* InAu7Ge2 in I4/mmm: r2SCAN meta-GGA DOS within ~0.2 eV of E_F 0.338 states/eV per atom, Voigt–Reuss–Hill shear modulus 11.00 GPa, Hill-averaged Young's modulus 31.94 GPa, elastic stiffness c11 128.5 GPa, elastic stiffness c12 89.51 GPa, elastic stiffness c13 110.9 GPa
* Sn2HfSiO6 in R3, two-dimensional (2D) nanosheet, 2 layers thick: HSEsol (remark: doubtful) ionization energy 5.36 eV